When the gas-phase dissociation W(OMe)2 → W(OMe) + OCH3 is calculated with ωB97M-V//ωB97X-D3(BJ) (remark: not checked against measurements; a ground state's spin is unsure), the dissociation energy at 0 K is 5.16 eV.
When the gas-phase dissociation SnCl4(OMe2) → SnCl4 + Me2O is calculated with r2SCAN-D4//ωB97X-D3(BJ) (remark: not checked against measurements), the dissociation energy at 0 K is 0.38 eV.
We ran ωB97M-V//ωB97X-D3(BJ) on the gas-phase dissociation GaMe2(NH3) → GaMe(NH3) + CH3 (remark: not checked against measurements) and found that its dissociation energy at 0 K is 1.60 eV.
We ran r2SCAN-D4//ωB97X-D3(BJ) on cleavage of the SeF–O bond in gas-phase SeOF (remark: not checked against measurements) and found that its dissociation energy at 0 K is 4.62 eV.
We ran CCSD(T)//ωB97X-D3(BJ) on cleavage of the HNC–O bond in gas-phase HNCO (parent molecule: isocyanic acid) (remark: not checked against measurements) and found that its dissociation energy at 0 K is 5.65 eV.
When the gas-phase dissociation Re(NMe2) → Re + NMe2 is calculated with PBE0-D3(BJ)//ωB97X-D3(BJ) (remark: not checked against measurements), the dissociation energy at 0 K is 2.30 eV.
We ran ωB97M-V//ωB97X-D3(BJ) on the gas-phase dissociation Mo(CO)4(PMe3) → Mo(CO)3(PMe3) + CO (remark: not checked against measurements) and found that its dissociation energy at 0 K is 1.56 eV.
We ran CCSD(T)//ωB97X-D3(BJ) on the dissociation of gaseous Ir(CO) into Ir and CO (remark: not checked against measurements) and found that its dissociation energy at 0 K is 2.70 eV.